Simulation summary

Hf0.5Zr0.5O2 in the tetragonal P42/nmc structure with Mg replacing 6.25% of the cations, charge-balanced by vacancies on 3.12% of the O sites, Hf15Zr15Mg2O62 SQS supercell, one configuration, matched to the polar phase's (111) plane at 0% biaxial strain, own lowest-energy orientation; DFT (LDA) (remark: not checked against measurements; the tetragonal cell is distorted, and is tetragonal only on average); calculated VBM–CBM gap (counting any defect levels) 4.1 eV
interstitial O near the interfaces of the HfO2/SiO2/Si(110) structure, 0.7 Å into the amorphous SiO2 from interface 3, the second interface of SiO2 with HfO2, bonded to 1 Hf + 1 O at charge 0, bonded to 3 Hf at charge -2; HISS (remark: one site in one model; one charge is only metastable; a lower state of another sort isn't counted; the same calculation in HSE06 missed its lab check); ε(0/-1) − E_VBM, Si -1.03 eV
Si–O bond cleavage in Si(OSiH3)3-OH (a cluster model of SiO2) by H2O2 in aqueous solution with the reagent's O–O bond left intact, microsolvated by 3 extra waters, 1 mol/L etchant, associative route; LC-ωPBE-D3(BJ)/SMD//B3LYP-D4 (remark: this method missed its lab check); Gibbs free energy of the reactant complex relative to the separated reactants at 25 °C 24.9 kJ mol⁻¹; ΔG_TS1 vs. isolated reactants (Si–O bond making plus 3 H transfers, T = 25 °C) 86.9 kJ mol⁻¹; G(adduct intermediate) − G(separated reactants) at 25 °C 71.4 kJ mol⁻¹; Gibbs free energy of TS2 (Si–O bond cleavage) relative to the separated reactants at 25 °C 80.0 kJ mol⁻¹; Gibbs free energy change from the separated reactants to the product complex at 25 °C 43.8 kJ mol⁻¹
Tl at the Σ5 (310)[001] symmetric tilt grain boundary in fcc Au, one solute atom per 0.54 nm²; DFT (PBEsol) (remark: the same calculation in r2SCAN missed its lab check); segregation energy at the most stable site, relative to a substitutional site in bulk Au (negative = favorable segregation) -0.78 eV
clean Mo(110), ordered monolayer of the phosphonic acid C4H11O3P (R-PO(OH)2 → RPO3H* + ½ H2, R = butyl), 4.77 molecules/nm², 1 per cell; optB88-vdW on rev-vdW-DF2 geometries (remark: not checked against measurements); ΔE_rxn per molecule (vs uncoated surface + gas, negative if favourable) -3.33 eV
W2CoB2 (Immm); r²SCAN + Boltzmann transport (remark: this method missed its lab check); electron mean free path in the a direction at 295 K, as the ρλ product over the electron-phonon resistivity 5.76 nm; EMFP at 295 K, ∥ b (ρλ product / phonon-limited resistivity) 6.16 nm; EMFP at 295 K, ∥ c (ρλ product / phonon-limited resistivity) 5.94 nm; current-weighted electron mean free path along the a axis at 295 K 6.06 nm; b-axis electron mean free path at 295 K (current-weighted average) 6.67 nm; current-weighted electron mean free path along the c axis at 295 K 6.36 nm
t-phase Hf0.5Zr0.5O2 (space group P42/nmc) with 3.12 cation% Ga and 3.12 cation% Ta, fully relaxed Hf15Zr15GaTaO64 supercell, one special quasi-random structure; HSE06 on r²SCAN+rVV10 geometries (remark: not checked against measurements); calculated VBM–CBM gap (counting any defect levels) 5.6 eV
gas-phase reaction Mo(cod)(CO)4 → Mo(CO)4 + cod, cod: 1,5-cyclooctadiene; a collision-limit estimate on ωB97M-V//PBE0-D3(BJ) (remark: not checked against measurements); upper-bound log10 k(p→∞) at 200 °C, with k in s⁻¹ -4.7; upper-bound log10 k(p→∞) at 300 °C, with k in s⁻¹ -0.3; upper-bound log10 k(p→∞) at 400 °C, with k in s⁻¹ 2.8
diamond cubic Si (Fd-3m), interstitial Hf, charge 0, spin 1, about C3v symmetry, nucleus: Si with 4 Si at 2.35 to 2.36 Å, 5.95 Å from the atom with the most spin, mean of 6 alike; DD-PBE0 on HSE06 geometries (remark: the ground state is unsure; sensitive to the k-mesh; the isotropic part lacks core polarization); A_iso(²⁹Si) -7.07 MHz; ²⁹Si anisotropic HFCC A_aniso (A∥ = A_iso + 2A_aniso) -0.41 MHz
hydroxylated monoclinic HfO2(-111) with terminal and bridging OH densities of 2.3 and 2.3 nm⁻² respectively, band of the antisymmetric Hf-O stretch of O bonded to three Hf (mixed with the skeletal bend at Hf bonded to seven O; antisymmetric Hf-O stretch of O bonded to two Hf; one mode per cell) at the reacting site after the step (O)2HfCl2* + H2O → (O)2HfCl(OH)* + HCl (earlier: HfCl4 binds at O-H and loses Cl as HCl, then the grafted group loses Cl as HCl to another O-H), simulation cell of 1.3 nm²; r²SCAN+rVV10 (remark: the product may have lower forms); average length of the bonds undergoing the stretching vibration 1.951 Å; Cartesian interatomic force constant along the bond 19.3 eV/Å²; weight of the assigned motion in the band 37 %
ordered Ge0.25Si0.75 (P-4m2), K_i defect, ordered phase of the alloy; hybrid DFT (HSE06); K–Si nearest-neighbour bond length for charge +1 2.59 Å
CaF2 (Fm-3m), O on F's site; DD-RSH-CAM (remark: the carriers may be the host's own; a charge may not be stable; a further charge may be stable; this method missed its lab check); most positive stable charge 3 e